Calculated properties

Ba2HgGa2O6 (R-3m) by HSE06@PBE → calculated Eg 2.1 eV
HfRu2NiSi4 (Pm), +1% uniaxial strain along [001], other dimensions held by DFT-PBEsol → calculated Eg 0.0 eV